Calculated properties

Task: estimate the r2SCAN+rVV10 result for 2L WSe₂ (3R, AbA/BcB) (out-of-plane pressure of 2 GPa, stacking labeled bottom to top, anions in uppercase) (remark: not checked against measurements).
Answer: electron transfer from the lower layer to the upper 2.37 ×10¹² cm⁻²

Task: estimate the r2SCAN+rVV10 result for 2L MoS₂ (3R, AbA/BcB) (-1% in-plane biaxial strain, sites labeled bottom to top, uppercase for anions and lowercase for cations) (remark: not checked against measurements).
Answer: electron transfer from the lower layer to the upper 1.59 ×10¹² cm⁻²

Task: estimate the r2SCAN+rVV10 result for 2L MoSe₂ (3R, AbA/BcB) (out-of-plane pressure of 8 GPa, stacking labeled bottom to top, anions in uppercase) (remark: not checked against measurements).
Answer: electron transfer from the lower layer to the upper 4.82 ×10¹² cm⁻²

Task: estimate the r2SCAN+rVV10 result for double-layer MoSSe with AbA BcB stacking order and Se-terminated outer surfaces (planes Se, Mo, S, S, Mo, Se) (site order: bottom to top, uppercase = anion) (remark: not checked against measurements).
Answer: electron transfer from the lower layer to the upper 2.11 ×10¹² cm⁻²